First-principles data

| crystal | space group | case | theory | remark | result |
|---|---|---|---|---|---|
| bare, unpassivated (0001) surface of the α polymorph of Al2O3 | - | F atom (bonded to C; one of 2 alike) of intact adsorbed CF2, coverage 0.73 × 10¹⁴ cm⁻² | r²SCAN on r²SCAN+rVV10 geometries | at best metastable, as a reacted form is lower | ground-state Bader charge of F -0.67 e |
| Si(100)-(2×1):F with F–Si–Si–F dimers | - | surface F atom (bonded to Si of the adsorbate; 0.1 Å above the adsorbate-free surface's top heavy atom) beside reacted Si2H6 (split into H4Si (with no bond to the surface) and FH2Si (with F from the slab, on Si)), coverage 0.85 × 10¹⁴ cm⁻² | r²SCAN on r²SCAN+rVV10 geometries | other products may be lower | ground-state Bader charge of F -0.85 e; atoms-in-molecules (AIM) charge on F with the core vacancy present and its charge counted -0.04 e |
| bare Pd(111) surface | - | F atom (in F5W; bonded to W; F-W 1.89 Å; one of 4 alike) of the adsorbed product of the step WF6 → WF5* + F*, coverage 0.95 × 10¹⁴ cm⁻² | r²SCAN on r²SCAN+rVV10 geometries | the product may have lower forms | ground-state Bader charge of F -0.62 e; atoms-in-molecules (AIM) charge on F with the core vacancy present and its charge counted 0.00 e; ΔN_Bader of the adsorbate (core-hole state minus ground state, overestimates charge transfer) 0.64; range (max − min) of F 1s shifts over like atoms in the initial-state approximation 0.08 eV |
| fluorinated monoclinic HfO2(-111), with 18.3 F per nm² | - | surface F atom (bonded to Hf; 0.5 Å below the adsorbate-free surface's top heavy atom) beside intact adsorbed CF3COOH, coverage 0.76 per nm² | r²SCAN on r²SCAN+rVV10 geometries | the surface is metastable, as it has a lower form; a bond of the surface opens | ground-state Bader charge of F -0.68 e; atoms-in-molecules (AIM) charge on F with the core vacancy present and its charge counted 0.04 e |
| Co | P63/mmc | interstitial F, ferromagnetic, most stable site, F next to 6 Co | RPBE | - | QTAIM atomic charge q(F) -0.78 e; Bader atomic volume of fluorine 7.6 Å³; local magnetic moment on F 0.10 Bohr magnetons; net magnetic moment change vs. the perfect lattice 0.5 Bohr magnetons |
| TaB2 | P6/mmm | F trapped at a vacancy of B, F next to 1 B | r2SCAN meta-GGA | the real crystal is probably full of vacancies, unlike this ideal one | QTAIM atomic charge q(F) -0.94 e; Bader atomic volume of fluorine 7.8 Å³ |
| chlorinated rutile TiO2(110), with 2.6 terminal Cl and 2.6 bridging Cl per nm² | - | F atom (bonded to 2 Ti of the surface) of reacted F2 (split into 2 × F (on Ti)), coverage 0.87 × 10¹⁴ cm⁻² | r²SCAN on r²SCAN+rVV10 geometries | other products may be lower | ground-state Bader charge of F -0.70 e; atoms-in-molecules (AIM) charge on F with the core vacancy present and its charge counted -0.01 e; ΔN_Bader of the adsorbate (core-hole state minus ground state, overestimates charge transfer) 0.29 |
| wurtzite ZnO(10-10) face after fluorination to 11.9 F atoms per nm² | - | surface F atom (bonded to Si of the adsorbate; level with the adsorbate-free surface's top heavy atom) beside reacted SiMe3Cl (split into C3H9Si (on F) and Cl (on Zn)), coverage 0.75 × 10¹⁴ cm⁻² | r²SCAN on r²SCAN+rVV10 geometries | the surface is metastable, as it has a lower form; other products may be lower | ground-state Bader charge of F -0.87 e; atoms-in-molecules (AIM) charge on F with the core vacancy present and its charge counted -0.07 e |